compound & case & method & remark & reaction energy (electronic) [eV] & ΔG_rxn (200 °C, each gas at 1 bar) [eV] & ΔG_rxn (300 °C, each gas at 1 bar) [eV] & ΔG_rxn (400 °C, each gas at 1 bar) [eV] \\
\hline
reaction MoCp(CO)2(NO)(g) + 3 O2(g) → Mo(s) + 3 CO2(g) + HCN(g) + 3 CO(g) + 2 H2(g) & - & RPBE//rev-vdW-DF2 & this method missed its lab check, putting depositions too far uphill & -9.24 & -13.02 & -13.70 & -14.38 \\
reaction Rh(acac)(CO)2(g) + 1/2 BH3(g) → Rh(s) + 1/2 BH2OC(CH3)(CHC(CH3)(O))(g) + 2 CHCOH(g) + 1/2 CO2(g) & acac: acetylacetonate & optB88-vdW//rev-vdW-DF2 & this method missed its lab check, putting depositions too far uphill & 4.19 & 2.92 & 2.68 & 2.44 \\
reaction Ru(CH2CHCH2)2(cod)(g) + 3/2 (CH3)3CNH2(g) → Ru(s) + 37/6 CH3CHCH2(g) + 3/2 HCN(g) & cod: 1,5-cyclooctadiene & rev-vdW-DF2 & this method missed its lab check, putting depositions too far uphill & 3.78 & -1.68 & -2.70 & -3.72 \\
reaction Ir(EtCp)(chd)(g) + 69/2 O3(g) → Ir(s) + 13 CO2(g) + 69/2 O2(g) + 17/2 H2O(g) & chd: 1,3-cyclohexadiene & rev-vdW-DF2 & this method missed its lab check, putting depositions too far uphill & -117.37 & -131.08 & -134.06 & -136.97 \\